IrAl (Pm3̄m, No. 221), vacancies created by randomly removing Ir atoms, 6.1 per 100 lattice sites, or 12% of the Ir sites, atoms at rest, averaged over directions by LDA + Kubo-Greenwood on PBEsol geometries (remark: not checked against measurements; over 15% unsure, as the sampled cells differ; spin-orbit coupling, which is left out, would probably raise it) => residual electrical resistivity 76.9 uOhm cm, ratio of residual resistivity ρ_0 to defect content 13 μΩ cm per % of sites
Ni₅Al₃ (Cmmm, No. 65), disorder due to antisite defects, long-range order parameter 0.00, where 1 is ordered and 0 random, atoms at rest, averaged over directions by LDA + Kubo-Greenwood on PBEsol geometries (remark: not checked against measurements; a cell changed shape, which a film might not allow) => residual electrical resistivity 60.8 uOhm cm
titanium disilicide (TiSi₂) (Cmcm, No. 63), vacancies created by randomly removing Si atoms, 6.1 per 100 lattice sites, or 9% of the Si sites, atoms at rest, averaged over directions by LDA + Kubo-Greenwood on PBEsol geometries (remark: not checked against measurements) => residual electrical resistivity 180 uOhm cm, ratio of residual resistivity ρ_0 to defect content 30 μΩ cm per % of sites
Ni₂Al₃ (P3̄m1, No. 164), vacancies created by randomly removing Al atoms, 12.0 per 100 lattice sites, or 20% of the Al sites, atoms at rest, averaged over directions by r2SCAN + Kubo-Greenwood on PBEsol geometries (remark: not checked against measurements; the lattice partly rebuilt itself on relaxing; a cell changed shape, which a film might not allow) => residual electrical resistivity 70.2 uOhm cm, ratio of residual resistivity ρ_0 to defect content 5.9 μΩ cm per % of sites
tantalum(IV) carbide (TaC) (Fm3̄m, No. 225), randomly distributed substitutional H on C sites, 12.0 per 100 lattice sites, or 24% of the C sites, atoms at rest, averaged over directions by LDA + Kubo-Greenwood on PBEsol geometries (remark: not checked against measurements) => residual electrical resistivity 137 uOhm cm, ratio of residual resistivity ρ_0 to defect content 11 μΩ cm per % of sites
tantalum disilicide (TaSi₂) (P6₂22, No. 180), random distribution of interstitial oxygen, 3.2 per 100 lattice sites, atoms at rest, averaged over directions by LDA + Kubo-Greenwood on PBEsol geometries (remark: not checked against measurements; the interstitials may not be on their most stable site; another site could change it twofold or more) => residual electrical resistivity 120 uOhm cm, ratio of residual resistivity ρ_0 to defect content 38 μΩ cm per % of sites
elemental ruthenium (Ru) (P6₃/mmc, No. 194), random distribution of interstitial carbon, 6.2 per 100 lattice sites, atoms at rest, averaged over directions by r2SCAN + Kubo-Greenwood on PBEsol geometries (remark: not checked against measurements) => residual electrical resistivity 22.7 uOhm cm, ratio of residual resistivity ρ_0 to defect content 3.6 μΩ cm per % of sites
nickel monosilicide (NiSi) (Pnma, No. 62), randomly distributed substitutional Ni on Si sites, 6.2 per 100 lattice sites, or 12% of the Si sites, atoms at rest, averaged over directions by PBEsol + Kubo-Greenwood (remark: not checked against measurements; many defects may have changed form on relaxing; a cell changed shape, which a film might not allow; not fully relaxed) => residual electrical resistivity 89.4 uOhm cm, ratio of residual resistivity ρ_0 to defect content 14 μΩ cm per % of sites